Computed values

Ag2RhSiSe5 (C2/m)
functional: r2SCAN+rVV10
volume: 21.9 Å3/atom

barium iodide (BaI2) (Fm-3m)
functional: r²SCAN
energy difference (rutile type minus reference structure): 55 meV atom⁻¹

Li3Mn8Al5 (Pm-3m)
functional: r²SCAN
largest atom-resolved magnetic moment: 3.66 μ_B
volume magnetization μ0M: 0.00 T
modulus of the electron spin polarization P(EF): 0.00 %
energy gain of the FM state over the most stable alternative spin configuration: -9 meV per magnetic atom

indium vanadium oxide (InV3O8) (C2)
functional: r2SCAN+U
magnetic moment per atom: 0.00 Bohr magnetons per atom